Simulation summary

Q: What does r2SCAN give for Y2Pt6Ge (C2/m)?
A: The states at the Fermi level per eV per atom of its element (Y 4d) is 0.27, the states at the Fermi level per eV per atom of its element (Pt 5d) is 0.25, the states at the Fermi level per eV per atom of its element (Ge 4s) is 0.072 and the states at the Fermi level per eV per atom of its element (Ge 4p) is 0.26.